1. Ni$_{6}$GeTe$_{2}$(100) surface (I4mm, tetragonal), 5.5 Å thick layer: optPBE-vdW (remark: doubtful: it includes the strain energy of another functional's geometry) specific surface energy 1.1 J m-2
2. AgPd$_{4}$(10$\bar{1}$1) surface (R$\bar{3}$m, rhombohedral), 9.5 Å thick layer: GGA-PBEsol specific surface energy 1.8 J m-2
3. ordered Sn$_{0.5}$Ge$_{0.5}$Se$_{0.5}$Te$_{0.5}$(11$\bar{2}$0) surface (R3m, rhombohedral), 6.3 Å thick layer: r²SCAN specific surface energy 0.4 J m-2
4. SnCu$_{2}$Te$_{3}$(100) surface (Imm2, orthorhombic), 6.5 Å thick layer: r2SCAN+SOC (remark: doubtful: it includes the strain energy of another functional's geometry) specific surface energy 0.4 J m-2
5. Al$_{2}$CuRu(110) surface (Fm$\bar{3}$m, cubic), 10.5 Å thick layer: rev-vdW-DF2 (remark: doubtful: it includes the strain energy of another functional's geometry) specific surface energy 1.6 J m-2
6. ordered Mg$_{0.5}$Zn$_{0.5}$O(100) surface (P4/nmm, tetragonal), 6.0 Å thick layer: GGA-PBEsol specific surface energy 1.9 J m-2
7. AuNiPd$_{2}$(11$\bar{2}$0) surface (R$\bar{3}$m, rhombohedral), 9.6 Å thick layer: HISS (remark: doubtful: it includes the strain energy of another functional's geometry) specific surface energy 1.5 J m-2
8. Mo$_{2}$BaF$_{8}$(010) surface (Immm, orthorhombic), 4.2 Å thick layer: WC (remark: not the ground state; doubtful: it includes the strain energy of another functional's geometry) specific surface energy 0.1 J m-2
9. Sc3HfSn2C2 (P3m1), (11-20) surface, 5.0 Å film: r²SCAN specific surface energy 1.8 J m-2
10. Rh$_{4}$ZrSc$_{5}$(110) surface (P4/mmm, tetragonal), 4.5 Å thick layer: GGA-PBEsol specific surface energy 1.5 J m-2
11. Zn$_{3}$Cd$_{2}$MgS$_{6}$(10$\bar{1}$0) surface (P31m, trigonal), 17.6 Å thick layer: PBEsol+D3 (remark: doubtful: it includes the strain energy of another functional's geometry) specific surface energy 0.6 J m-2
12. In$_{2}$Rh(10$\bar{1}$0) surface (P$\bar{6}$2m, hexagonal), 6.4 Å thick layer: PET-OMAD-S (machine-learned potential) specific surface energy 1.1 J m-2
13. MnP-type platinum silicide(001) surface, 8.9 Å thick layer: PET-OMAD-S (machine-learned potential) specific surface energy 1.7 J m-2
14. Fe$_{2}$GdB$_{2}$(101) surface (I4/mmm, tetragonal), 6.7 Å thick layer: r²SCAN specific surface energy 2.0 J m-2
15. ZrRb$_{2}$Cl$_{4}$Br$_{2}$(101) surface (I4/m, tetragonal), 17.9 Å thick layer: PET-MAD-S 1.6+D3(BJ) (machine-learned potential) specific surface energy 0.1 J m-2
16. Pd$_{2}$SrSi$_{2}$(100) surface (I4/mmm, tetragonal), 6.4 Å thick layer: HSEsol (remark: doubtful: it includes the strain energy of another functional's geometry) specific surface energy 1.1 J m-2